First-principles data

Compound  Case  Functional  Remark  Result
near-interfacial V_O defect containing 2 added H atoms, a-HfO2 on a-InGaZn4O7  d_int = 0.6 Å (in a-InGaZn4O7, from interface #1)  HSE06  one site in one model; one charge is only metastable; this method missed its lab check  (+2/+1) charge transition level above the VBM of amorphous InGaZn4O7 4.77 eV
interstitial-type O defect near the boundary of non-crystalline Al2O3 on non-crystalline InGaZn4O7  within amorphous Al2O3, 2.3 Å off interface 2, attached to 3 Al in charge state q = 0, to 3 Al in charge state q = -2  TASK  one site in one model; the defect moves or rebonds away from this site; not converged with the cell's size; the same calculation in HSE06 missed its lab check  (0/-2) charge transition level above the VBM of amorphous InGaZn4O7 0.55 eV